Simulation summary

orthorhombic SnCl3Br (Pmn21, orthorhombic), pressure: 1.5 GPa
functional: r²SCAN+D3(BJ)
lowest zone-center optical phonon frequency (negative if imaginary): 38.92 cm^-1